{"compound": "WSi₃O₈", "space_group": "C222", "method": "rev-vdW-DF2", "remark": "doubtful: it includes the strain energy of another functional's geometry", "mixing energy relative to WO₂ and SiO₂ in the I41/amd structure [meV atom⁻¹]": 229.9}
{"compound": "WSiO₄", "space_group": "I4̄m2", "method": "rev-vdW-DF2", "remark": "doubtful: it includes the strain energy of another functional's geometry", "mixing energy relative to WO₂ and SiO₂ in the I41/amd structure [meV atom⁻¹]": 249.0}